DFT results

Q: What does DFT-r2SCAN give for Si-site Sn near the boundary between SiO2 and polar-face 4H-SiC (1.2 Å into the amorphous SiO2 from interface 2, the C face, (000-1), of 4H-SiC against SiO2, at a site bonded to 1 C + 3 O) (remark: one site in one model; shallow levels aren't counted; includes a wider rearrangement of the stack; its depth differs with its charge)?
A: The most stable defect charge state at the valence-band edge of 4H-SiC is 0.00 e and the equilibrium defect charge with E_F aligned to the bottom of the conduction band of 4H-SiC is -2 e.